Q: What does r²SCAN+SOC give for Ni substituting for Si in tetragonal SiS2 (I-42d) (1 in 8)?
A: The computed widest gap near the Fermi level is 2.364 eV and the computed gap between filled and empty levels is 0.498 eV.